Simulation summary

Crystal, System, Functional, Remark, "net GPC (Ir, 300 °C) [atoms/nm²]", "net GPC (Ir, 400 °C) [atoms/nm²]"
thermal Ir ALD on Ir(111) (Ir(Me-amd)(CO)2 + CH3CH(CH3)OH), "doses: 10 Pa for 2 s then 100 Pa for 10 s, with 5 s purges, Me-amd: N,N'-dimethylacetamidinate", a mean-field microkinetic model on optB88-vdW//rev-vdW-DF2 (worse than guessing on published processes), "this model missed its lab check; the model has no sink for the precursor's carbon, so any that stays limits growth; unlimited, CVD-like growth from an endless supply of gas, with solid C favoured", 21, 400